Calculations on Be2Al2Si2P3N3 in P1, no. 1 with PET-OMat-S+D3(BJ) (machine-learned potential) yield a bulk modulus of 141 GPa.
Calculations on BeZn3TeS3 in Cm, no. 8 with MN15 (remark: doubtful: it includes the strain energy of another functional's geometry) yield an energy of mixing from BeZn3Te4 and BeZn3S4 in the I-42m structure of 42.49 meV/atom.
Calculations on NiSi2 in Fm-3m (+3% uniaxial strain along [110]) with PBEsol+DMFT yield a largest lasting moment of a d shell in the paramagnet of 0.032 μB, a largest instantaneous moment of a d shell of 0.975 μB and a mass enhancement of the quasiparticles of 1.063.
Calculations on the Nb-Ni compound Nb3Ni in Pm-3n, no. 223 with HISS yield a lowest optical phonon at the zone centre (negative if imaginary) of 95.92 cm⁻¹.
With r2SCAN meta-GGA, we obtain for CaZrH6 in Fm-3m a lowest optical phonon at the zone centre (negative if imaginary) of -481.0 cm⁻¹.
With DFT (PBEsol), we obtain for SnHfGe2O7 in C2 a hole mass (harmonic mean over directions) of 1.809 m_e.
Calculations on In2NAs in P3m1, no. 156 (ε_biax = -3% in the (10-10) plane) with r2SCAN meta-GGA (remark: doubtful) yield a phonon-limited resistivity at 300 K of 51 μΩ cm.
Calculations on PbZrF6 in Fm-3m with G0W0+BSE yield a binding energy of the lowest direct exciton of 1.694 eV, an energy of the lowest bright exciton of 7.742 eV and a refractive index at 589 nm with excitons of 1.513.
Calculations on CaLu2Ru in P4/mmm with LAK yield an energy of formation of -0.3 eV/atom.
With MACE-MPA-0 (machine-learned potential), we obtain for ordered Ba0.5Sr0.5Al2O4 in P1, no. 1 a bulk modulus of 77 GPa.
Calculations on Na2GeBr2Cl2 in Cmmm (+1% uniaxial strain along [010]) with HSE06 hybrid DFT yield a calculated smallest direct gap of 3.878 eV.
Calculations on the Ti-Ru-Ag compound Ti4RuAg in P4/mmm, no. 123 with r2SCAN meta-GGA yield a resistivity from phonons at 300 K (in the basal plane) of 14.23 μΩ cm, a resistivity from phonons at 300 K (along c) of 36.35 μΩ cm, an electron-phonon coupling constant λ of 0.188 and an electrons' mean free path at 300 K of 10.57 nm.